Computed values

[HSE] monoclinic CsHf₂Br₉ (No. 13): theoretical band gap = 4.1 eV